Q: What does DFT (PBEsol) give for Na2Ho3Ir4Sn4Si6 [P4/mbm] (remark: 4f moments left out)?
A: The net magnetic moment is 0.00 μB/atom.

Task: estimate the DFT (r2SCAN) result for Cs$_{2}$Nb$_{7}$O$_{18}$ [#164].
Answer: mean surface energy of the equilibrium shape 0.75 J/m², share of the equilibrium shape on its main form of face 48 %, flatness of the equilibrium shape 1, elongation of the equilibrium shape 1.03, sphericity of the equilibrium shape 0.93 and formation energy of a 5 nm particle -2.781 eV per atom

Q: What does hybrid DFT (HSE06) give for Ruddlesden-Popper Ba$_{2}$SnO$_{4}$ [#139]?
A: The theoretical least direct gap is 4.72 eV and the theoretical band gap with spin-orbit coupling is 4.37 eV.

Task: estimate the DFT (r2SCAN) result for Mn5Fe2 [C2/c].
Answer: largest atomic moment 3.58 μB, magnetisation 0.00 T and size of the spin polarisation at Fermi level 0.00 %

Q: What does DFT (r2SCAN) give for NaSr$_{15}$Ir$_{8}$Ta$_{8}$O$_{48}$ [#82]?
A: The net magnetic moment is 0.00 μB/atom.

Task: estimate the r2SCAN+U result for Ni$_{4}$Ta$_{2}$O$_{9}$ [#165].
Answer: density 7.73 g/cm³ and energy above competing phases 17 meV/atom

Task: estimate the DFT (r2SCAN) result for the (20$\bar{2}$1) YNi$_{3}$B$_{2}$ surface [#191] (non-spin-polarized).
Answer: surface energy 1.78 J/m2

Q: What does DFT (r2SCAN) give for LiZn7Mo8O32 [C2]?
A: The volume is 10.9 Å³/atom.